* (110) face of germanium capped with hydrogen atoms, reaction AsH3(g) + H* → AsH2* + H2(g) (exchange with a surface group; the two bonds swap partners) at a surface Ge atom, 1.36 nm² simulation cell: rev-vdW-DF2//r²SCAN+rVV10 (remark: not checked against measurements) binding energy before reaction (negative if bound) -0.14 eV, energy of the separated products relative to the separated reactants -0.52 eV, energy change from separated reactants to products still adsorbed on the surface -0.56 eV, energy required to desorb the gaseous product 0.04 eV
* TiN(001)/amorphous ZrO2/TiN(001) with an excess of 5.2 O atoms nm⁻², O atom (bonded to 1 Ti at 1.87 Å and 2 Zr at 2.14 to 2.25 Å; 2.0 Å into the amorphous ZrO2 from the electrode's outer plane) in a stack: r²SCAN ΔSCF (remark: atoms' shifts narrowly missed their lab check; one small model of the interface; the shift's zero is unsure by a few tenths of an eV) O 1s core-electron binding energy shift (ΔCEBE), zeroed at the mean for amorphous ZrO2 lying 3 to 5.5 Å from the metal 0.10 eV